First-principles data

When tetragonal Ag2FeGaS4 (I-4, no. 82) is calculated with r2SCAN+rVV10, averaged at 300 K, the average effective mass of holes is 3.68 m0.
We ran r2SCAN, averaged at 300 K on Cs3SbO3 (P213) and found that its average effective mass of holes is 4.45 m0.
When orthorhombic BiI2LaS2 (Pmm2, no. 25) is calculated with r2SCAN+D4, averaged at 300 K, the average effective mass of holes is 0.85 m0.
When trigonal In6Se4Te5 (P31m, no. 157) is calculated with PBE, averaged at 300 K, the average effective mass of holes is 1.36 m0.
In experiments on CuGaSe2 (I-42d), the hole mass is 1.2 m_e. When chalcopyrite CuGaSe2 (I-42d) is calculated with a calculation of effective masses (r2SCAN on HSE06's structure, without spin-orbit coupling), the average effective mass of holes is 0.66 m0, the electron density-of-states effective mass is 0.09 m0, the effective electron mass mn* in the direction of lowest mass is 0.09 m0, the electron effective mass in the heaviest direction is 0.10 m0, the vertical energy gap from the conduction band edge to the next band up is 1.64 eV and the m*_DOS,h is 0.75 m0.
We ran PBE, averaged at 300 K on tetragonal LiO2Y (I41/amd, no. 141) and found that its average effective mass of holes is 1.01 m0.
When trigonal GaLaO6Te (P312, no. 149) is calculated with a calculation of effective masses (r2SCAN on HSE06's structure, without spin-orbit coupling), the average effective mass of holes is 3.62 m0, the electron density-of-states effective mass is 0.59 m0, the effective electron mass mn* in the direction of lowest mass is 0.60 m0, the electron effective mass in the heaviest direction is 0.64 m0, the vertical energy gap from the conduction band edge to the next band up is 1.41 eV and the m*_DOS,h is 10.56 m0.
We ran r2SCAN, averaged at 300 K on K2SrTa2O7 (I4/mmm) and found that its average effective mass of holes is 3.90 m0.
We ran r2SCAN, averaged at 300 K on orthorhombic AsNaZn (Pca21, no. 29) and found that its average effective mass of holes is 0.53 m0.
When monoclinic As3Ba2Cd2 (C2/m, no. 12) is calculated with r2SCAN+rVV10, averaged at 300 K, the average effective mass of holes is 0.42 m0.
When tetragonal Ba7HfO21Sn6 (P4/mmm, no. 123) is calculated with a calculation of effective masses (r2SCAN on HSE06's structure, without spin-orbit coupling), the average effective mass of holes is 1.96 m0, the electron density-of-states effective mass is 0.28 m0, the effective electron mass mn* in the direction of lowest mass is 0.23 m0, the electron effective mass in the heaviest direction is 0.66 m0, the vertical energy gap from the conduction band edge to the next band up is 0.68 eV and the m*_DOS,h is 1.70 m0.
When orthorhombic K2MnTe2 (Ibam, no. 72) is calculated with r2SCAN+rVV10, averaged at 300 K, the average effective mass of holes is 4.52 m0.
We ran PBE, averaged at 300 K on rhombohedral KS2Y (R-3m, no. 166) and found that its average effective mass of holes is 0.901 m0.
We ran r2SCAN, averaged at 300 K on orthorhombic K2Se3 (Cmc21, no. 36) and found that its average effective mass of holes is 2.13 m0.
When orthorhombic BrIZr (Pnma, no. 62) is calculated with r2SCAN+rVV10, averaged at 300 K, the average effective mass of holes is 1.031 m0.
When rhombohedral O6TeW (R-3, no. 148) is calculated with r2SCAN, averaged at 300 K, the average effective mass of holes is 3.30 m0.
We ran r2SCAN+rVV10, averaged at 300 K on trigonal GaHfInS5 (P-3m1, no. 164) and found that its average effective mass of holes is 2.54 m0.
When tetragonal O6Pb2SnTi (I4mm, no. 107) is calculated with r2SCAN, averaged at 300 K, the average effective mass of holes is 0.73 m0.
When cubic BaO6RaSn2 (Fm-3m, no. 225) is calculated with r2SCAN, averaged at 300 K, the average effective mass of holes is 2.03 m0.
When trigonal O4Tl2W (P-3m1, no. 164) is calculated with r2SCAN, averaged at 300 K, the average effective mass of holes is 2.35 m0.
When tetragonal BaNa2P2 (I4/mmm, no. 139) is calculated with r2SCAN, without spin-orbit coupling, averaged at 300 K, the average effective mass of holes is 0.55 m0.
We ran r2SCAN+rVV10, averaged at 300 K on tetragonal Bi2IrRhZr2 (I-42d, no. 122) and found that its average effective mass of holes is 0.56 m0.
When LiBeSb (P63mc) is calculated with a calculation of effective masses (r2SCAN on HSE06's structure, without spin-orbit coupling), the average effective mass of holes is 0.22 m0, the electron density-of-states effective mass is 1.42 m0, the effective electron mass mn* in the direction of lowest mass is 0.26 m0, the electron effective mass in the heaviest direction is 1.43 m0, the vertical energy gap from the conduction band edge to the next band up is 1.06 eV and the m*_DOS,h is 0.32 m0.
We ran r2SCAN, averaged at 300 K on Li2BiSeBr3 (R3m) and found that its average effective mass of holes is 2.43 m0.